DFT results

[PW91] K2Se3 (Cc): calculated largest gap near E_F = 0.682 eV, calculated energy gap between occupied and unoccupied states = 0.682 eV
[PBE+D3] SrMgSeTe (R3m), neutral Te vacancy, 28-atom cell: calculated largest gap near E_F = 1.605 eV, calculated energy gap between occupied and unoccupied states = 1.605 eV
[r2SCAN meta-GGA] inverse perovskite BaLiF3, neutral Li_i, 40-site supercell: calculated largest gap near E_F = 7.373 eV, calculated energy gap between occupied and unoccupied states = 0.000 eV [experiment: undoped BaLiF3 (Pm-3m): band gap = 9.8 eV]
[PBE+D3(BJ)] Mo3WSe3S3Te2 (Pm): calculated largest gap near E_F = 0.597 eV, calculated energy gap between occupied and unoccupied states = 0.597 eV